1. Y2Co2In (P4/mbm): GGA-PBEsol frequency of the lowest Γ-point optical mode (negative values denote imaginary frequencies) 85.20 cm-1
2. Zn8Ge (I4/mmm): GGA-PBEsol frequency of the lowest Γ-point optical mode (negative values denote imaginary frequencies) 65.91 cm-1